Simulation summary

According to PET-OMAD-S (machine-learned potential), Mg5Rh4Pd (No. 123) (remark: without LO-TO splitting) has a highest optical phonon frequency at Γ of 329 cm⁻¹. At the DFT-PBEsol level, Ru2Ni2Cu (I4/mmm) (remark: without LO-TO splitting) shows a highest optical phonon frequency at Γ of 283 cm⁻¹. According to PET-MAD-S 1.6 (machine-learned potential), TlHfSe2Cl (No. 11) (remark: without LO-TO splitting) has a highest optical phonon frequency at Γ of 290 cm⁻¹. At the DFT-PBEsol level, Fe4Co3Pd (I41/amd) (remark: without LO-TO splitting) shows a highest optical phonon frequency at Γ of 291 cm⁻¹. According to rVV10, PbZnTe2 (No. 156) (remark: without LO-TO splitting) has a highest optical phonon frequency at Γ of 194 cm⁻¹. At the DFT-PBEsol level, Ti3TaNb2Ru6 (No. 164) (remark: without LO-TO splitting) shows a highest optical phonon frequency at Γ of 235 cm⁻¹. At the DFT-PBEsol level, In3AlO6 (No. 187) (remark: without LO-TO splitting) shows a highest optical phonon frequency at Γ of 733 cm⁻¹. At the DFT-PBEsol level, Au2Bi3 (No. 194) (remark: without LO-TO splitting) shows a highest optical phonon frequency at Γ of 121 cm⁻¹. At the PET-OMAD-S (machine-learned potential) level, CaPdZn2Ge (Imm2) (remark: without LO-TO splitting) shows a highest optical phonon frequency at Γ of 232 cm⁻¹. At the DFT-PBEsol level, AgVF6 (No. 12) (remark: without LO-TO splitting) shows a highest optical phonon frequency at Γ of 621 cm⁻¹. According to DFT-PBEsol, CaCuAs (No. 109) (remark: without LO-TO splitting) has a highest optical phonon frequency at Γ of 248 cm⁻¹. According to DFT-PBEsol, Y4ScSe4 (No. 87) (remark: without LO-TO splitting) has a highest optical phonon frequency at Γ of 247 cm⁻¹. According to PET-MAD-S 1.6 (machine-learned potential), RhIn4 (No. 123) (remark: without LO-TO splitting) has a highest optical phonon frequency at Γ of 184 cm⁻¹. At the DFT-PBEsol level, V2Co2Au (No. 127) (remark: without LO-TO splitting) shows a highest optical phonon frequency at Γ of 301 cm⁻¹. According to DFT-PBEsol, NaAgF2 (R-3m) (remark: without LO-TO splitting) has a highest optical phonon frequency at Γ of 469 cm⁻¹. According to rev-vdW-DF2, Rb2KRhCl6 (No. 164) (remark: without LO-TO splitting) has a highest optical phonon frequency at Γ of 310 cm⁻¹.